tetragonal calcium sulfoaluminate [I$\bar{4}$] by r²SCAN shifted to the HSE06 gap -> long-wavelength refractive index 1.56, optical permittivity ε$_{opt}$ 2.42, refractive index at 589 nm 1.57, static electronic birefringence 0.003, birefringence Δn at 589 nm 0.003, constringence 63 [experimental value: Ca4Al6O12(SO4) (ye'elimite, I4132): refractive index 1.568 (at 589 nm)]
trigonal PuMnRbBr$_{6}$ [P$\bar{3}$1c] by r²SCAN+U+rVV10 shifted to the HSE06 gap -> direct absorption onset at α = 1 μm⁻¹ 5.41 eV, theoretical absorption edge offset above E$_{g}$ 2.01 eV, direct absorption onset at α = 10 μm⁻¹ 5.84 eV, coefficient of direct absorption for 589 nm light 0.00 per μm, limiting efficiency of a 0.5-micrometre-thick solar cell based on the direct absorption spectrum 0.2 %
trigonal CaRe$_{3}$(OH)$_{3}$S$_{4}$·3H$_{2}$O [P$\bar{3}$] by r²SCAN+rVV10 -> stiffness matrix element C$_{15}$ 9.8 GPa
tetragonal AlRu$_{4}$Hf$_{5}$ [P4/mmm] by DFT-r2SCAN -> mean Hf Bader volume 13.7 Å3, mean Ru Bader volume 21.1 Å3, mean Al Bader volume 19.1 Å3
ScZr2In [P4/mmm] by DFT-r2SCAN -> abs. cross section per particle volume (small sphere in water, 400–700 nm) 19 μm²/μm³, abs. cross section per particle volume (small sphere in water, 700–1350 nm) 4.1 μm²/μm³
orthorhombic PtPd$_{5}$Hf$_{2}$ [Pbam] by DFT-r2SCAN -> atomic volume 15.8 Å3/atom
monoclinic C$_{9}$H$_{12}$O$_{5}$ [P2$_{1}$] by r²SCAN+rVV10 -> conduction-band density-of-states effective mass 3.9 m0, N$_{c}$ at 300 K 1.9e+20 per cm³, E$_{CB2}$ − E$_{CB1}$ 0.15 eV, effective mass of holes 7.5 m0, valence band DOS mass 14 m0, effective DOS N$_{v}$ (T = 300 K) 1.3e+21 per cm³
tetragonal ZnAu$_{5}$Cu$_{2}$ [I4/mmm] by DFT-r2SCAN -> bare plasma frequency ω$_{pl}$ 7.46 eV, rms electron group velocity at E$_{F}$ 10.9 ×10⁵ m/s, product of electrical resistivity ρ and carrier mean free path λ 9.97 ×10⁻¹⁶ Ω m², minimum plasma frequency 7.44 eV, Drude plasma energy (maximum over directions) 7.52 eV, ρ × λ (best axis) 9.84 ×10⁻¹⁶ Ω m²
orthorhombic MgCaBa [Imma] by DFT-r2SCAN -> m(Ca) 0.04 μ_B, m(Mg) -0.07 μ_B
tetragonal Zr$_{4}$CN [I4$_{1}$md] by DFT-r2SCAN -> shear modulus of elasticity 94.5 GPa, modulus of elasticity in tension 240 GPa, negative ratio of transverse to axial strain 0.27, crystal density 6.50 g/cm3, K 171 GPa, Ranganathan–Ostoja-Starzewski anisotropy index 0.53
Mg7Ga4 [P-6m2] by DFT-r2SCAN -> mean net atomic charge of Mg from Bader analysis 1.47 e, mean net atomic charge of Ga from Bader analysis -2.58 e
orthorhombic GaZn$_{2}$Cu [Pmmn] by DFT-r2SCAN -> Re(ε) at 633 nm -15, imaginary part of the relative permittivity at 633 nm 37
Cs3TlNi2F9 [P-3m1] by r²SCAN+U -> atomic volume 16.4 Å3/atom
tetragonal NiSrF$_{4}$ [I4/mcm] by r²SCAN+U shifted to the HSE06 gap -> long-wavelength refractive index 1.50, optical permittivity ε$_{opt}$ 2.26, refractive index at 589 nm 1.51, static electronic birefringence 0.013, birefringence Δn at 589 nm 0.013, constringence 72
orthorhombic NpIn$_{2}$ScO$_{8}$ [Cmmm] by DFT-r2SCAN -> nearest-neighbour bond length d(Np–O) 2.00 Å, nearest-neighbour bond length d(Sc–O) 2.03 Å, nearest-neighbour bond length d(In–O) 2.10 Å
rhombohedral Ba$_{2}$NCl [R$\bar{3}$m] by r²SCAN+rVV10 shifted to the HSE06 gap -> long-wavelength refractive index 2.17, optical permittivity ε$_{opt}$ 4.69, refractive index at 589 nm 2.34, static electronic birefringence 0.023, birefringence Δn at 589 nm 0.014, direct absorption onset at α = 1 μm⁻¹ 2.32 eV